La3Ni13B2 (P6/mmm) by r2SCAN => max. atomic-sphere spin moment ms 0.47 μB
CsHICl (Pm) by HSE06 => calculated smallest direct gap 4.99 eV, calculated E_gap with SO coupling 4.72 eV, calculated smallest same-k valence-to-conduction gap with SOC 4.72 eV